Calculated properties

Task: estimate the PET-OMat-S (machine-learned potential) result for W$_{4}$TaHfC$_{4}$ (P2/m, No. 10).
Answer: shear modulus (Hill average) 102.5 GPa, Young's modulus (Hill average) 275.3 GPa, highest zone-centre vibration of the computed cell 678.3 cm⁻¹, energy of mixing from HfW2C2 and TaW2C2 in the R-3m structure -6.147 meV/atom, Poisson's ratio (Hill average) 0.343 and longitudinal speed of sound in a polycrystal 5.279 km/s

Task: estimate the PET-OMat-S (machine-learned potential) result for HgNa$_{2}$SiSe$_{4}$ (I$\bar{4}$2m, No. 121).
Answer: shear modulus (Hill average) 10.23 GPa, Young's modulus (Hill average) 26.95 GPa, elastic constant C11 30.65 GPa, elastic constant C12 23.36 GPa, elastic constant C13 10.70 GPa and elastic constant C33 77.92 GPa